r2SCAN gives trigonal CdCsSbCl6 in P312 (remark: doubtful) a mean electron effective mass of 1.34 electron masses.

r2SCAN predicts that hexagonal TaRbSe2 in P-6m2 has a mean electron effective mass of 0.59 electron masses.

r2SCAN predicts that trigonal K2RbI3 in P-3m1 has a mean electron effective mass of 0.34 electron masses.

r2SCAN predicts that monoclinic Sc2Te2O6ClF in Pm has a mean electron effective mass of 1.44 electron masses.

PBEsol predicts that rhombohedral AlLuY2O6 in R-3 has a mean electron effective mass of 0.53 electron masses.

r2SCAN gives rhombohedral Zn2CdBeTe4 in R3m a mean electron effective mass of 0.13 electron masses.

LDA gives trigonal CdCa2P2 in P3m1 a mean electron effective mass of 0.09 electron masses.

r2SCAN gives tetragonal Ca2K3F7 in I4/mmm a mean electron effective mass of 0.59 electron masses.

AM05 gives tetragonal bismuth antimonate in I41/a a mean electron effective mass of 0.76 electron masses.

BEEF-vdW gives Rb2AuCl in P4/mmm a mean electron effective mass of 0.41 electron masses.

TM predicts that monoclinic Y4Te3Se2S2 in C2 has a mean electron effective mass of 0.46 electron masses.

r2SCAN gives orthorhombic Zn5Se2S2Te in Imm2 a mean electron effective mass of 0.15 electron masses.

HSE06 predicts that monoclinic InAlCaO4 in P21/m has a mean electron effective mass of 0.37 electron masses.

rVV10 gives Sc3InO4Cl2Br2 in Fmm2 a mean electron effective mass of 0.66 electron masses.

PBEsol gives monoclinic Ag4CaSrS4 in C2/m a mean electron effective mass of 0.14 electron masses.

SCAN+rVV10 predicts that triclinic Ga3AlIn2P6 in P1 (remark: doubtful) has a mean electron effective mass of 0.32 electron masses.

TM predicts that cubic NbAlCa2O6 in Fm-3m has a mean electron effective mass of 0.84 electron masses.

optPBE-vdW gives monoclinic Be2Si2N3Sb in C2 (remark: doubtful) a mean electron effective mass of 0.73 electron masses.

mBEEF gives MgCd2Zn3S6 in P3m1 a mean electron effective mass of 0.22 electron masses.

LDA predicts that Rb2Ga2SeTe3 in C2 has a mean electron effective mass of 0.24 electron masses.

r2SCAN predicts that orthorhombic HfMgGeO5 in Cmc21 has a mean electron effective mass of 0.51 electron masses.

LDA gives monoclinic AgSeO3 in P21/m a mean electron effective mass of 2.88 electron masses.

r2SCAN predicts that tetragonal Ga4PAs2Sb in P-4m2 has a mean electron effective mass of 0.06 electron masses.

AK13 predicts that Ba2AgP in R3m has a mean electron effective mass of 0.67 electron masses.

PBEsol gives tetragonal CuK4CsO2S in P4/mmm a mean electron effective mass of 0.68 electron masses.

HSE06 predicts that tetragonal MgCaS2 in P4/mmm has a mean electron effective mass of 0.33 electron masses.

PBEsol predicts that orthorhombic Sn2CaSe3 in Immm has a mean electron effective mass of 0.16 electron masses.

SCAN+rVV10 predicts that trigonal Nb2InK3O8 in P-3m1 has a mean electron effective mass of 0.94 electron masses.

TASK gives triclinic PbCd2SiPAs3 in P1 a mean electron effective mass of 0.06 electron masses.

PBEsol gives orthorhombic Ra2SO in Imm2 a mean electron effective mass of 0.25 electron masses.

HSE06 predicts that trigonal Ga5InAs6 in P3m1 has a mean electron effective mass of 0.05 electron masses.

r2SCAN predicts that ZnAl2SnN4 in I-42m has a mean electron effective mass of 0.22 electron masses.